When ordered Fe5Sn0.5Ge0.5 [C2/m] is calculated with SevenNet-l3i5 (machine-learned potential) (remark: without LO-TO splitting), the highest-frequency Γ mode without LO–TO splitting is 254 1/cm. When Ga2Al2B3N7 [Imm2] is calculated with DFT (PBEsol), the min. optical phonon freq. at Γ (imag. as negative) is 117.9 1/cm, the mean electronic dielectric constant ε∞ is 5.119 and the isotropically averaged refractive index n(λ → ∞) is 2.263. We ran DFT (PBEsol) on MgSbTe2Cl [C2/m] (remark: without LO-TO splitting) and found that its highest-frequency Γ mode without LO–TO splitting is 250 1/cm. When In5Ga2ScN8 [P3m1] is calculated with DFT (PBEsol), the calculated VBM–CBM gap is 0.34 eV. When In5AlP5As [P3m1] is calculated with DFT (PBEsol), the directionally averaged hole effective mass (harmonic mean) is 0.161 m_e. When Y4TiN5 [I4/m] is calculated with PET-MAD-S 1.6 (machine-learned potential), the elastic stiffness c44 is 125.9 GPa, the VRH Poisson's ratio is 0.188, the polycrystalline longitudinal sound velocity is 7.597 km/s, the vt (polycrystal) is 4.709 km/s and the θD^el is 646.5 K. When ZrTiVN4 [Cmc2_1] is calculated with DFT (r2SCAN), the a-axis lattice constant is 2.949 angstrom, the b-axis lattice constant is 9.636 angstrom, the c lattice constant is 9.921 angstrom, the crystallographic density Dx is 5.796 g cm⁻³ and the average distance from each atom to its closest neighbor is 1.982 angstrom. We ran DFT (r2SCAN) on Ta6O [C2/m] (under 9 GPa pressure) and found that its longest center-to-vertex distance in the O coordination polyhedron is 2.289 angstrom and its ΔV/V0 is -3.744 %. We ran DFT (PBEsol) on Co5In2Ni [R3m] (under biaxial strain of +1% in the (10-10) plane) and found that its net spin moment is 1.05 μB/atom. We ran v2-sregTM on Ta3Pt5 [Cmmm] and found that its reflectivity R(λ = 589 nm) is 58.77 %, its index of refraction n for 589 nm light is 3.763, its Im(ñ) at 589 nm is 3.718, its index of refraction n for 193 nm light is 1.649 and its Im(ñ) at 193 nm is 2.320. When Na2PdNiH6 [P-3m1] is calculated with MACE-MPA-0 (machine-learned potential) (remark: without LO-TO splitting), the highest-frequency Γ mode without LO–TO splitting is 1449 1/cm. When V2MoSn [Ama2] (under biaxial strain of +0.75% in the (010) plane) is calculated with DFT (r2SCAN), the a-axis lattice constant is 5.018 angstrom, the b-axis lattice constant is 6.988 angstrom, the c lattice constant is 7.138 angstrom, the crystallographic density Dx is 8.400 g cm⁻³, the average distance from each atom to its closest neighbor is 2.550 angstrom and the minimum first-shell distance around Sn is 2.755 angstrom.